Simulation summary

[HSE06 on r2SCAN+rVV10 geometries] layered hexagonal (held flat) GaN with Ca on 8.33% of the cation sites and Zr on 8.33% of the cation sites, clamped to the wurtzite phase's (0001) plane at +2% biaxial strain, one quasi-random Ga40Ca4Zr4N48 cell (remark: this method missed its lab check): calculated energy gap (counting any defect levels) = 2.53 eV
[B3LYP-D4/C-PCM with no outer waters] aqueous [Hf(H3SiO4)(OH)2(H2O)3]⁺, distorted octahedral, singlet, ligand bound by 1 O, protonated at O ×3; ligand, in any protonation state: silicate: d(Hf–O_ligand) = 2.017 Å, Hf–OH bond length = 1.983 Å, minimum Hf–O(H2O) bond distance = 2.268 Å, longest Hf–OH2 bond length = 2.299 Å
[harmonic transition-state theory on RPBE//rev-vdW-DF2] reaction MoCp2* → Mo(cyclo[CCHCHCHCH])(Cp)* + H* on Si-terminated hexagonal MoSi2(10-11) (remark: a lower path, on which other bonds change too, may exist; a much lower path may exist): log10(k_rev/s⁻¹) at 300 °C, per site at unit coverages = -3.4
[r2SCAN on r2SCAN+rVV10 geometries] carbon-doped oxide (SiCOH) with one CH3 for every three Si (amorphous Si30C10O55H30 model), reaction Si-CH3 + CH3OH → Si-OCH3 + CH4 of one molecule with one Si-CH3 bond, at one 1.84 Å bond picked for a low transition state, with the attacked Si bonded to 3 O and 1 C, and the leaving C to 3 H and 1 Si at angles of 110°, 111° and 112° to the bond (remark: barely checked against measurements; the glass is a bond-switching model; probably about 0.2 eV too low, to judge by coupled cluster on molecules): transition-state energy relative to the gas-phase molecule and pristine glass = 1.55 eV, transition-state energy above the molecule's lowest state beside the bond = 1.79 eV
[DD-RSH-CAM] silicon carbodiimide nitride [Aea2, no. 41], point defect Ni_{C} (remark: this charge state isn't settled): r_min(Ni–N), charge state q = -1 = 1.77 Å, off-center distance of the Ni dopant, charge state -1 = 0.74 Å, r_min(Ni–N), charge state q = -2 = 1.72 Å, off-center distance of the Ni dopant, charge state -2 = 0.71 Å, r_min(Ni–N), charge state q = -4 = 1.82 Å, off-center distance of the Ni dopant, charge state -4 = 1.01 Å
[HSE06 on r2SCAN geometries] amorphous In-Zn mixed oxide with a molar In-to-Zn ratio of 5:1, O atom (bonded to 3 In at 2.10 to 2.15 Å), defect-free, quenched sample 7 (remark: such values missed their lab check; a learned potential made the glass): ¹⁷O quadrupole coupling C_Q (eQV_zz/h) = 2.87 MHz
[DD-r2SCAN] rhombohedral lanthanum aluminium oxide, point defect Ca_{La}, net spin 1 μB at charge 0 and 0 μB at charge -1: mass-weighted atomic displacement between the relaxed 0 and -1 charge states = 2.97 amu^½ Å, ΔR_max between charge states 0 and -1 = 0.21 Å
[optB88-vdW//rev-vdW-DF2] Al(CH3CH(CH2)CH3)3* decomposition to Al(CH3CH(CH2)CH3)2* and CH3CH(CH2)CH3* on the Al/Ru-terminated (110) surface of RuAl (remark: this method puts whole depositions too far uphill): reaction energy relative to isolated adsorbed species, without coadsorbate interactions = -0.22 eV
[DFT-HSE06] wurtzite ZnO [P63mc], Cu on Zn's site next to Na on Zn's site, charge -1, spin 1/2, about Cs symmetry, nucleus: O with 1 Cu at 1.86 Å, 2 Zn at 1.92 Å and 1 Na at 2.22 Å, 1.86 Å from the atom with the most spin: ¹⁷O HFC principal value A_ii (lowest in magnitude) = -12.5 MHz, intermediate-magnitude principal value of the ¹⁷O hyperfine tensor = -12.7 MHz, largest-magnitude principal value of the ¹⁷O hyperfine tensor = -66.4 MHz, core contribution to the ¹⁷O Fermi contact term = 14.4 MHz
[transition-state theory on HSE06-D3(BJ)//r2SCAN+rVV10 with a ωB97M-V cluster correction] α-cristobalite SiO2(101) with 4.9 single silanols per nm², etch step (*O)ZrF3 + HCl(g) → *OH + ZrClF3(g) (HCl breaking the last Zr-O back bond; once the site has reacted with 2 HF; Zr in place of the reacting Si atom; the site also has a dative bond to *OH), 1.63 nm² cell (remark: r2SCAN+rVV10 missed its lab check on barriers; the products lie above the transition state): log₁₀ of the barrier-crossing rate (s⁻¹ per free site) from the gas phase at 25 °C and 1 Torr = -1.1, log₁₀ of the barrier-crossing rate (s⁻¹ per free site) from the gas phase at 250 °C and 1 Torr = 0.2, log₁₀ of the barrier-crossing rate (s⁻¹ per free site) from the gas phase at 600 °C and 1 Torr = 1.0, common logarithm of the rate coefficient in s⁻¹ for crossing the barrier from the adsorbed state at 25 °C = 4.4, common logarithm of the rate coefficient in s⁻¹ for crossing the barrier from the adsorbed state at 250 °C = 7.7, common logarithm of the rate coefficient in s⁻¹ for crossing the barrier from the adsorbed state at 600 °C = 9.5
[DFT-r2SCAN] magnesium monoxide [Fm-3m, no. 225], H_{i}-V_{O} associate, charge +1, atom: Mg with 5 O at 2.02 to 2.08 Å, 2.2 Å from the defect (remark: the H fills the vacancy): ground-state partial charge on magnesium from Bader analysis = 1.66 e, Bader charge difference Δq of Mg (defective minus pristine crystal) = -0.01 e
[rev-vdW-DF2] F migration toward the Si-terminated (111) face of NiSi2 from below, the most weakly bound atom of an adsorbed layer of 5.9 F atoms/nm² (3 per cell), with the others left on the surface, from its most stable site 2.58 to 5.16 Å deep to that up to 2.58 Å deep (remark: not checked against measurements; a whole plane shifted sideways, so it may depend on the slab's size): zero-point-exclusive overall barrier height = 0.77 eV, ZPE-corrected barrier minus uncorrected barrier = 0.01 eV, prefactor of the rate constant at 300 °C = 1.8e+12 s⁻¹
[DFT-r2SCAN] tungsten mononitride [Pm-3m, no. 221], S at a vacancy trap on the W sublattice, S next to 3 W and 3 N, host N displaced off the lattice sites: S Bader charge = -0.81 e, S Bader volume = 17.1 Å3
[r2SCAN ΔSCF on r2SCAN+rVV10 geometries] F–Si(100)(2×1) with one Si–F bond per dimer atom, surface F atom (bonded to Sn of the adsorbate; 0.4 Å above the adsorbate-free surface's top heavy atom) beside reacted Sn(NMe2)4 (split into C6H18FN3Sn (with F from the slab, with no bond to the surface) and C2H6N (on Si)), coverage 0.85 per nm² (remark: its lab check passed, but had no case like this; other products may be lower): binding energy E_b of the fluorine 1s level with respect to the vacuum level of the surface without adsorbates (calibrated to one measured line) = 690.03 eV
[r2SCAN ΔSCF on r2SCAN+rVV10 geometries] AlN(0001) surface with three F atoms per four surface Al atoms, surface Al atom (bonded to 3 N and F; 1.8 Å below the adsorbate-free surface's top heavy atom) beside intact adsorbed AlMe2Cl, coverage 1.00 per nm² (remark: its lab check passed, but had no case like this; the slab has an unscreened polarization field; at best metastable, as a reacted form is lower; a bond of the surface opens): relaxation contribution to the Al 2p3/2 chemical shift with respect to the substrate peak = 0.28 eV
[HISS] C substituting for O, with F added, near the a-SiO2/a-InGaZnO4 interface, 1.7 Å into the amorphous InGaZnO4 from interface 1 (remark: one site in one model; includes a wider rearrangement of the stack; not checked against measurements): binding energy E_b referenced to an isolated F atom, positive for a bound state, with the defect charge unchanged at +2 = 2.50 eV, binding energy E_b referenced to an isolated F atom, positive for a bound state, with the defect charge unchanged at +1 = 3.51 eV
[DFT-HSE06] rhombohedral barium metatitanate [R3m, no. 160], point defect Ru_{Ti} (remark: less sure for a partly filled d or f shell; a charge may not be stable; the host's gap is unsure): ε(+4/+3) − E_v = 0.05 eV, E_c − ε(+4/+3) = 4.11 eV
[r2SCAN on r2SCAN+rVV10 geometries] a free-standing (110) film of 6 cation layers cut from rutile (P42/mnm) SnO2, 2×1 cell, bare, doped with 2 Al for Sn and 1 O vacancy per 43 Å² cell, dopants in the second cation layer (remark: not checked against measurements): solution energy (taking up corundum and giving off rutile SnO2) = 1.160 eV per Al, E_vac offset change vs. undoped film (dopant-side face − far face) = 0.05 eV
[HSE06 ΔSCF on r2SCAN+rVV10 geometries] a-Al2O3 (7.2 OH/nm²), N atom (bonded to 2 H and C, and to Al of the surface; donating an H bond to O) of intact adsorbed (3-aminopropyl)triethoxysilane, coverage 0.45 per nm² (remark: not checked against measurements; one small patch, and a learned potential made the glass; the surface is metastable, as it has a lower form): core-level N 1s binding-energy shift (relative to N bonded to 2 H and C in gaseous APTES) = 0.73 eV
[HISS] O vacancy near an interface of the HfO2/SiO2/Si(110) stack, 1.2 Å into the amorphous SiO2 from interface 1, the upper (110) face of Si against SiO2, at a site bonded to 2 Si (remark: one site in one model; one charge is only metastable; a charge may be bound only by the small cell; the same calculation in HSE06 missed its lab check): E(-1/-2) − E_V, with E_V of Si = 2.19 eV
[rev-vdW-DF2] Si(CH3)3(OC(CH3)(CHC(CH3)(O)))* → acac* + Si(CH3)3* on Co(0001), acac: acetylacetonate: length of the breaking O-Si bond in the transition state = 2.06 Å, magnitude of the imaginary vibrational wavenumber at the saddle point, slab kept rigid = 169 1/cm, q_Bader(ads) at the TS = -0.91 e, ZPE correction to E_a,fwd = -0.03 eV
[ωB97M-V without VV10//ωB97X-D3(BJ)] gaseous Fe(C2Me2)(CO)4, name: (2-butyne)tetracarbonyliron (remark: not checked against measurements): mean static electronic polarizability volume α′ = 20.2 Å3
[r2SCAN+rVV10 with PBEsol's Born charges and ε∞] BaO:Mg (rock salt, 1 Mg_Ba in 16 f.u.), stress-free, space group R3m, pseudocubic axes a ≤ b ≤ c, single domain at 0 K and fixed strain (remark: this method missed its lab check; the cell is polar, so this may be a frozen ferroelectric's response): mean static dielectric constant ε_0 = 34.9, static dielectric tensor component ε_aa = 34.9, total (electronic + ionic) dielectric constant along b = 34.9, static ε_r along c = 34.9
[RPBE] gallium(III) antimonide [F-43m, no. 216], under a constant hydrostatic tension of 2 GPa, in shear on (111) along [11-2], other stresses relaxed, stress and strain counted from the hydrostatic state (remark: not checked against measurements): ideal shear strength τ_max (first peak of true stress vs. strain) = 3.58 GPa, shear strain (engineering) at peak stress = 35 %